Relaxed structures from a DFT study of the reaction Ca-O + HF → Ca-F + H-O of one molecule with one Ca-O bond in amorphous CaMgSi2O6

They can include metastable forms, forms that only their symmetry keeps from distorting, and reference structures, such as a clean host or a free molecule. Many lattices were held, and may come from another functional. Learned potentials proposed many of the starting structures, and made any amorphous part.

A cell of the film with the gas or its products, at a minimum along the reaction's path (11 Ca, 1 F, 1 H, 11 Mg, 66 O and 22 Si atoms), relaxed in r2SCAN+rVV10:
112
Lattice="11.6196 -0.3585 -0.2594 -0.3562 11.3331 -0.1725 -0.2551 -0.1723 10.9692" pbc="T T T"
O 8.646 7.301 -0.178
Si 3.161 5.124 -0.085
Mg 4.051 7.857 -0.085
O 10.82 8.988 -0.148
O 11.088 6.443 0.093
Si 7.506 10.471 0.112
Ca 4.418 0.472 0.322
F 6.033 2.438 0.286
O 2.28 6.377 0.34
Si 10.125 7.701 0.516
O 2.683 9.217 0.539
O 6.077 10.944 0.625
Ca 10.761 -0.278 0.731
Si 1.614 2.626 0.775
O 4.347 5.027 1.022
H 6.166 3.139 1.075
O 2.524 1.457 1.348
O 8.441 9.969 1.315
O 8.916 4.722 1.41
Mg 0.814 6.317 1.666
O 8.129 2.179 1.841
O 0.98 3.726 1.821
O 6.404 3.977 2.051
O 9.855 7.633 2.119
O 4.171 7.949 2.103
Si 2.698 8.808 2.116
Mg 6.933 0.704 2.397
Si 8.092 3.718 2.354
Si 4.953 4.608 2.434
O 5.051 1.058 2.648
O 1.522 7.835 2.646
Mg 8.284 8.664 2.673
O 6.743 7.639 2.75
O 0.26 0.527 2.948
Mg 2.208 0.414 2.978
Mg 9.52 5.852 2.998
O 2.797 10.079 3.107
O 4.044 3.503 3.155
O -0.196 5.528 3.226
Si 5.272 7.427 3.213
Si 0.286 3.989 3.284
O 10.848 2.485 3.4
O 5.032 5.815 3.508
Si 4.533 2.069 3.783
O 8.399 4.27 3.835
O 6.7 10.882 3.781
Si 11.11 0.922 3.908
O 9.607 0.327 4.044
O 3.219 1.33 4.416
O 1.473 3.915 4.397
O 4.782 8.152 4.612
O 8.573 9.252 4.558
Ca 4.472 10.637 4.581
Si 8.068 10.85 4.626
Ca 0.553 7.75 4.695
O 9.817 6.856 4.805
O 5.653 2.364 4.901
O 0.366 1.236 5.519
Si 9.586 8.304 5.5
O 10.993 9.04 5.628
Mg 2.125 2.023 5.841
Ca 5.663 4.565 5.782
Si 1.461 4.757 5.805
O 1.845 6.301 5.817
Ca 9.074 4.734 5.945
O 7.265 6.167 6.022
O 8.158 0.112 6.248
Si 4.674 7.869 6.236
Mg 6.696 1.462 6.36
O -0.063 4.585 6.438
O 3.399 8.843 6.603
O 2.506 3.857 6.655
O 5.143 0.295 6.839
O 7.507 3.332 6.799
O 4.491 6.38 6.785
O 6.092 8.478 6.813
O 8.73 8.242 6.925
Si 7.318 7.393 7.013
Ca 0.119 11.114 7.198
O 2.613 0.901 7.407
Mg 2.786 6.141 7.811
O 5.3 3.76 7.928
Si 4.077 0.427 8.047
Si -0.165 4.828 8.104
O 9.97 4.993 8.071
Si 2.761 9.085 8.134
O 1.191 9.35 8.166
Si 6.807 3.182 8.275
Ca 8.41 -0.303 8.377
O 10.57 0.503 8.499
O 7.084 1.617 8.62
Ca 3.136 3.058 8.616
O 0.996 5.825 8.578
O 7.155 6.833 8.553
O 0.124 3.311 8.732
O 3.616 10.329 8.719
O 3.074 7.763 9.008
Mg 5.585 5.349 9.227
O 4.293 1.389 9.317
Si 10.819 1.875 9.314
O 3.632 5.162 9.464
O 7.148 4.077 9.602
O 7.098 9.203 9.828
Ca 0.734 7.845 9.932
O 9.571 2.614 9.976
Si 7.044 7.584 10.017
Ca 9.182 4.845 10.189
O 5.638 7.006 10.525
O 8.482 0.148 10.585
Mg 7.784 2.01 10.591
O 2.213 3.466 10.765
O 0.175 1.754 10.868

A cell of the film after the reaction (11 Ca, 1 F, 1 H, 11 Mg, 66 O and 22 Si atoms), relaxed in r2SCAN+rVV10:
112
Lattice="11.6196 -0.3585 -0.2594 -0.3562 11.3331 -0.1725 -0.2551 -0.1723 10.9692" pbc="T T T"
O 8.708 7.273 -0.261
Si 3.254 5.194 -0.094
Mg 4.169 7.987 -0.069
O 10.861 9.001 -0.127
Ca 4.521 0.324 0.127
O 11.133 6.452 0.091
Si 7.445 10.345 0.07
O 2.386 6.426 0.397
F 6.151 1.836 0.464
Si 10.147 7.703 0.508
O 2.744 9.329 0.553
O 5.975 10.566 0.642
Si 1.549 2.801 0.738
Ca 10.645 -0.283 0.751
O 4.529 4.977 0.893
O 8.444 9.818 1.21
O 2.615 1.727 1.434
O 8.982 4.721 1.433
Mg 0.856 6.335 1.662
O 0.947 3.864 1.801
O 8.244 2.172 1.895
H 3.32 2.314 1.857
O 9.835 7.622 2.101
O 4.185 7.981 2.089
Si 2.719 8.844 2.116
Mg 6.822 0.805 2.163
O 6.556 4.081 2.317
Si 8.176 3.706 2.404
Si 5.065 4.552 2.351
O 1.519 7.885 2.605
Mg 8.204 8.6 2.64
O 4.968 0.889 2.767
O 6.713 7.49 2.798
O 0.326 0.599 2.862
O 4.083 3.346 2.861
Mg 9.546 5.862 3.011
Mg 2.231 0.392 3.063
Si 5.216 7.34 3.209
O 2.792 10.068 3.168
Si 0.291 4.073 3.313
O -0.151 5.617 3.269
O 10.914 2.515 3.384
O 4.826 5.749 3.449
O 6.774 10.951 3.605
Si 4.544 2.05 3.799
Si 11.164 0.948 3.854
O 8.643 4.222 3.872
O 9.694 0.302 3.965
O 3.167 1.446 4.415
O 1.511 3.99 4.39
O 8.554 9.268 4.495
Ca 4.612 10.591 4.465
Si 8.095 10.89 4.513
O 4.753 8.112 4.594
Ca 0.541 7.785 4.662
O 9.827 6.89 4.8
O 5.633 2.464 4.887
O 0.402 1.233 5.473
Si 9.567 8.345 5.463
O 10.973 9.086 5.604
Ca 5.658 4.611 5.811
Si 1.477 4.811 5.818
O 1.819 6.362 5.847
Mg 2.105 2.081 5.857
O 7.253 6.206 5.938
Ca 9.09 4.781 5.96
O 8.158 0.131 6.149
Si 4.649 7.868 6.221
Mg 6.719 1.503 6.315
O -0.033 4.581 6.465
O 2.532 3.905 6.65
O 3.382 8.844 6.599
O 5.133 0.327 6.741
O 7.515 3.379 6.802
O 4.466 6.385 6.768
O 6.065 8.485 6.795
O 8.701 8.275 6.883
Si 7.302 7.404 6.962
Ca 0.123 11.121 7.174
O 2.602 0.931 7.384
Mg 2.794 6.189 7.834
Si 4.087 0.469 7.966
O 5.324 3.784 7.957
Si -0.147 4.823 8.13
O 9.984 4.964 8.106
Si 2.775 9.117 8.129
O 1.207 9.391 8.187
Ca 8.38 -0.278 8.342
Si 6.822 3.167 8.275
O 10.582 0.468 8.537
O 7.081 1.59 8.534
O 7.17 6.777 8.485
Ca 3.156 3.104 8.604
O 1.014 5.817 8.616
O 3.65 10.374 8.668
O 0.127 3.294 8.764
O 3.1 7.821 9.039
O 4.317 1.425 9.243
Si 10.82 1.848 9.331
Mg 5.62 5.29 9.328
O 3.652 5.207 9.424
O 7.162 3.983 9.66
O 7.15 9.161 9.703
Si 7.104 7.549 9.937
O 9.58 2.538 10.044
Ca 0.77 7.883 9.966
Ca 9.211 4.801 10.236
O 5.702 7.008 10.504
O 8.322 0.123 10.609
Mg 7.7 2.023 10.68
O 2.219 3.563 10.758
O 0.245 1.739 10.885

A cell of the film after the reaction (11 Ca, 1 F, 1 H, 11 Mg, 66 O and 22 Si atoms), relaxed in r2SCAN+rVV10:
112
Lattice="10.9165 -0.1221 -0.0619 -0.1246 11.3665 -0.1936 -0.0607 -0.1931 11.0046" pbc="T T T"
Mg 10.264 2.589 0.021
O 2.133 9.813 -0.04
O 8.133 8.304 0.11
Mg 2.462 7.862 0.185
O 9.093 5.718 0.423
Ca 9.684 10.184 0.577
O 3.617 0.64 0.899
O 8.961 1.38 0.933
Si 7.395 1.067 0.994
Ca 2.43 2.731 0.968
O 4.511 3.656 1.141
Si 8.482 7.036 1.07
Ca 5.992 8.6 1.142
Si 2.443 10.84 1.163
O 4.147 7.031 1.415
Ca 0.283 5.785 1.547
O 6.991 11.004 1.529
O 10.782 3.411 1.839
O 1.136 0.137 1.923
O 6.503 2.061 1.918
O 1.704 7.501 1.912
O 7.194 6.862 1.993
O 9.808 7.472 2.021
Si 5.47 3.263 2.323
O 3.116 10.159 2.474
Si 3.032 6.845 2.597
Ca 5.084 0.075 2.835
O 9.751 9.955 2.851
O 6.379 4.45 2.968
O 2.649 5.356 3.059
O 2.03 2.199 3.236
Si 10.247 2.999 3.315
Si 9.971 8.439 3.322
Si 1.098 0.904 3.42
O 5.888 8.886 3.372
O 8.635 3.184 3.54
O 10.45 1.352 3.556
O 4.701 2.5 3.591
Ca 8.398 0.219 3.729
Mg 7.04 7.028 3.876
O 3.424 7.876 3.889
Mg 1.959 9.393 3.925
Mg 2.127 3.912 4.191
Si 7.451 4.117 4.168
O 0.402 8.205 4.192
O 8.697 8.038 4.305
Si 4.794 8.568 4.491
O 0.121 3.869 4.578
O 1.408 -0.054 4.68
O 6.279 0.718 4.699
O 7.941 5.478 4.846
Si 5.449 2.086 5.028
O 6.565 3.254 5.225
O 5.491 7.257 5.292
O 8.126 10.307 5.419
O 4.647 9.845 5.46
Si 8.673 8.828 5.773
O 2 9.13 5.912
O 1.071 6.487 5.986
Mg 6.315 10.832 6.029
O 2.528 4.204 6.069
Si 0.778 8.134 6.136
O 4.354 1.795 6.154
O 10.247 8.837 6.176
O 9.094 1.924 6.296
Mg 10.703 3.351 6.43
Ca 10.516 0.022 6.474
Ca 2.942 11.019 6.525
O 7.8 7.888 6.712
Si 2.194 5.61 6.786
Mg 8.275 5.949 6.781
Si 5.143 6.775 6.819
O 3.58 6.435 6.922
O 6.174 5.534 7.12
Mg 3.36 2.942 7.424
O 0.862 2.263 7.537
Si 8.35 2.685 7.502
O 9.057 4.175 7.521
O 6.753 2.97 7.723
F 9.091 10.277 7.706
O 0.845 8.002 7.919
O 5.407 7.964 7.897
O 0.957 11.202 8.039
O 6.558 -0.01 8.112
O 1.541 5.091 8.202
Si 6.037 4.322 8.309
O 3.419 9.754 8.481
O 4.488 4.078 8.59
O 9.346 6.696 8.556
O 3.041 1.458 8.718
Si 1.397 1.35 8.785
O 8.623 1.747 8.87
Ca 7.574 8.581 8.94
Si 10.677 7.485 9.035
Mg 1.443 9.648 9.046
H 9.014 10.497 9.032
Si 4.383 8.579 9.072
Si 7.563 0.536 9.23
O 6.845 4.935 9.553
Mg 8.852 5.022 9.583
Si 1.034 5.015 9.745
O 3.632 7.326 9.74
Ca 4.557 0.15 9.842
O 10.51 8.882 9.801
O 8.335 10.721 9.78
O 10.593 4.045 9.894
O 0.666 6.624 10.138
O 5.448 9.309 10.066
O 0.865 1.63 10.294
O 6.631 1.022 10.502
Ca 4.419 5.22 10.721
O 2.13 4.633 10.852

A cell of the film after the gas was taken out (11 Ca, 11 Mg, 66 O and 22 Si atoms), relaxed in r2SCAN+rVV10:
110
Lattice="10.9165 -0.1221 -0.0619 -0.1246 11.3665 -0.1936 -0.0607 -0.1931 11.0046" pbc="T T T"
Mg 10.324 2.543 0.023
O 2.164 9.832 0.001
Mg 2.423 7.885 0.228
O 8.148 8.292 0.197
Ca 9.559 10.232 0.369
O 9.065 5.704 0.455
O 9.03 1.255 0.79
O 3.667 0.64 0.914
Si 7.446 1.029 0.909
Ca 2.459 2.716 1.028
O 4.541 3.653 1.095
Si 8.464 7.005 1.145
Ca 5.972 8.586 1.173
Si 2.465 10.865 1.195
O 4.096 7.055 1.423
O 7.023 11.01 1.523
Ca 0.265 5.766 1.555
O 6.626 2.126 1.772
O 10.797 3.386 1.835
O 1.181 0.206 1.943
O 7.151 6.855 2.041
O 1.655 7.519 1.967
Si 5.54 3.249 2.241
O 9.756 7.348 2.173
O 3.112 10.186 2.524
Si 2.999 6.862 2.62
O 9.736 9.93 2.741
Ca 5.114 0.061 2.807
O 6.382 4.452 2.938
O 2.638 5.366 3.074
O 2.043 2.221 3.315
Si 10.243 3.009 3.315
Si 9.938 8.464 3.341
O 5.88 8.92 3.399
Si 1.101 0.927 3.452
O 4.792 2.422 3.484
O 8.636 3.225 3.499
O 10.441 1.365 3.556
Ca 8.436 0.168 3.739
Mg 7.037 7.075 3.924
O 3.402 7.891 3.908
Mg 1.928 9.416 3.967
Si 7.452 4.145 4.142
Mg 2.092 3.946 4.217
O 0.323 8.289 4.309
O 8.651 8.174 4.367
Si 4.767 8.591 4.501
O 0.099 3.902 4.573
O 1.358 -0.044 4.717
O 6.335 0.702 4.666
O 7.932 5.505 4.842
Si 5.489 2.073 4.961
O 6.569 3.265 5.189
O 5.472 7.29 5.309
O 4.611 9.87 5.46
O 8.195 10.391 5.701
Si 8.674 8.853 5.873
O 1.028 6.504 6.013
O 1.986 9.139 5.958
Mg 6.265 10.85 6.021
O 4.371 1.808 6.066
O 2.473 4.197 6.098
O 9.059 1.98 6.198
Si 0.753 8.165 6.211
Mg 10.683 3.377 6.427
O 10.219 8.922 6.374
Ca 2.929 11.033 6.548
Ca 10.474 0.12 6.57
Si 2.147 5.614 6.811
Mg 8.263 5.929 6.801
Si 5.105 6.778 6.824
O 7.801 7.881 6.771
O 3.547 6.42 6.913
O 6.149 5.544 7.102
Mg 3.444 2.947 7.375
O 0.73 2.206 7.548
Si 8.326 2.67 7.46
O 9.048 4.161 7.532
O 6.742 3.002 7.71
O 5.357 7.949 7.918
O 6.417 0.04 8.046
O 0.877 7.968 7.967
O 0.91 11.182 8.087
O 1.503 5.074 8.221
Si 6.037 4.347 8.306
O 3.403 9.764 8.507
O 3.027 1.442 8.598
O 4.49 4.091 8.595
O 9.371 6.671 8.59
O 8.613 1.629 8.725
Si 1.388 1.344 8.774
Ca 7.514 8.44 9.037
Si 7.596 0.361 9.1
Si 10.709 7.44 9.083
Si 4.341 8.571 9.098
Mg 1.443 9.644 9.101
O 8.364 10.476 9.319
O 6.845 4.993 9.534
Mg 8.852 5 9.607
O 3.561 7.326 9.749
Ca 4.588 0.165 9.806
Si 1.026 4.964 9.771
O 10.576 4.008 9.919
O 10.602 8.815 9.877
O 5.419 9.262 10.104
O 0.669 6.562 10.189
O 0.951 1.648 10.304
O 6.71 0.889 10.42
Ca 4.373 5.233 10.716
O 2.13 4.573 10.864
